Calculated properties

We ran r²SCAN on a freestanding 3.08 nm (111) film of Rh in Fm-3m (slab of 14 atomic layers, ordered H adlayer (8 atoms/nm²) on the top surface, 300 K, transport along [1-21]) (remark: not checked against measurements; magnetic here, unlike the bulk, perhaps spuriously; functionals differ widely on its moments) and found that its width-normalized ballistic conductance is 67.8 G₀/nm, its Sharvin conductance per unit area is 1.71 ×10¹⁵ S/m², its ballistic conductance per unit area normalised by its bulk value is 0.741, its electrical conductivity normalized to the bulk value for the same constant relaxation time is 0.579, its majority-spin ballistic conductance fraction G_maj/(G_maj + G_min) is 50 % and its G_bal/G_bal,clean along the same crystal direction is 0.953. We ran r²SCAN on a freestanding 1.13 nm (101) film of Al3Ti in I4/mmm (D0₂₂ structure, 13 atomic layers, Al-terminated on both faces with the cut 0.87 Å above the next Al layer, 300 K, current along [010]) (remark: not checked against measurements) and found that its width-normalized ballistic conductance is 6.25 G₀/nm, its Sharvin conductance per unit area is 0.427 ×10¹⁵ S/m², its ballistic conductance per unit area normalised by its bulk value is 0.774 and its electrical conductivity normalized to the bulk value for the same constant relaxation time is 0.631. We ran PBEsol on rescaled r2SCAN geometries on a freestanding 0.56 nm (100) film of PdSi in Pnma (atomic layers: 8, termination: Si on Pd (both faces), unrelaxed first interlayer spacing: 0.97 Å, temperature: 300 K, current direction: [010]) (remark: not checked against measurements) and found that its ballistic electrical conductance per unit width with a rigid -0.2 eV shift of the Fermi level is 3.16 G₀/nm, its ballistic electrical conductance per unit width with a rigid -0.1 eV shift of the Fermi level is 3.00 G₀/nm, its ballistic electrical conductance per unit width with a rigid +0.1 eV shift of the Fermi level is 3.53 G₀/nm and its ballistic electrical conductance per unit width with a rigid +0.2 eV shift of the Fermi level is 3.95 G₀/nm. We ran PBEsol on rescaled r2SCAN geometries on a freestanding 3.11 nm (110) film of CuAl2 in I4/mcm (29-layer slab, Al-terminated on both sides, outermost Al–Al interlayer spacing 1.35 Å before relaxation, ordered H adlayer on the top surface at 4.9 atoms/nm², transport along [1-1-1] at 300 K) (remark: not checked against measurements) and found that its ballistic electrical conductance per unit width with a rigid -0.2 eV shift of the Fermi level is 28.3 G₀/nm, its ballistic electrical conductance per unit width with a rigid -0.1 eV shift of the Fermi level is 28.9 G₀/nm, its ballistic electrical conductance per unit width with a rigid +0.1 eV shift of the Fermi level is 26.7 G₀/nm and its ballistic electrical conductance per unit width with a rigid +0.2 eV shift of the Fermi level is 26.6 G₀/nm.